Simulation summary

We ran HSE06 hybrid DFT on C incorporated on the N sublattice adjacent to the N vacancy in 2H-AlN (charge +1, spin 1/2, about Cs symmetry, nucleus: Al with 3 N at 1.83 to 1.85 Å, with the most spin, mean of 2 alike) (remark: the isotropic part lacks core polarization) and found that its ²⁷Al principal hyperfine constant Aii (smallest in magnitude) is 41.7 MHz, its ²⁷Al principal hyperfine constant Aii (middle in magnitude) is 42.0 MHz and its aluminum-27 A-tensor principal value with the largest magnitude is 79.0 MHz.
When C incorporated on the Al sublattice adjacent to N incorporated on the O sublattice in α-Al2O3 (charge -1, spin 1/2, about C1 symmetry, nucleus: Al with 6 O at 1.75 to 2.13 Å, 3.12 Å from the atom with the most spin) is calculated with HSE06 hybrid DFT (remark: this charge is never the stable one; the isotropic part lacks core polarization), the ²⁷Al principal hyperfine constant Aii (smallest in magnitude) is 17.0 MHz, the ²⁷Al principal hyperfine constant Aii (middle in magnitude) is 17.3 MHz and the aluminum-27 A-tensor principal value with the largest magnitude is 21.5 MHz.